Calculated properties

* Sr4S3 (No. 166): r2SCAN+rVV10 mean Bader charge on strontium atoms 1.37 e, mean Bader charge on sulfur atoms -1.55 e
* CrW5V6 (No. 71): r2SCAN mean Bader charge on vanadium atoms 0.70 e, mean Bader charge on tungsten atoms -0.84 e, mean Bader charge on chromium atoms -0.02 e
* Ru19Dy5P12 (No. 189): r2SCAN mean Bader charge on dysprosium atoms 1.67 e, mean Bader charge on ruthenium atoms -0.18 e, mean Bader charge on phosphorus atoms -0.41 e
* Ni13La4C4 (No. 65): r2SCAN mean Bader charge on lanthanum atoms 1.43 e, mean Bader charge on nickel atoms -0.14 e, mean Bader charge on carbon atoms -0.98 e